Within hybrid DFT (HSE06), a vacancy of O next to interstitial H in HfZrO4 (Pc) (polar orthorhombic phase, Hf and Zr in alternate (001) planes, charge -2, spin 1/2, on the O site with 1 Hf and 2 Zr at a mean 2.11 Å, about C1 symmetry, nucleus: Zr with 1 H at 1.99 Å and 6 O at 2.12 to 2.48 Å, with the most spin) (remark: hardly checked against measurements for such a metal; much of the isotropic part may be the PAW potential's error; the isotropic part is numerically unsure by about 3 MHz; the orbital term is left out, and may be large; the isotropic part lacks core polarization) is found to have a ⁹¹Zr Fermi contact term A_iso of -55.7 MHz.
Interstitial Zr (Zr_i) in m-zirconia (charge -1, spin 1/2, about C1 symmetry, nucleus: Zr with 7 O at 2.04 to 2.34 Å, 4.19 Å from the atom with the most spin) was studied in DD-PBE0 on HSE06 geometries (remark: hardly checked against measurements for such a metal; much of the isotropic part may be the PAW potential's error; the isotropic part is numerically unsure by about 3 MHz; the orbital term is left out, and may be large; the isotropic part lacks core polarization), where its ⁹¹Zr Fermi contact term A_iso equals -9.05 MHz.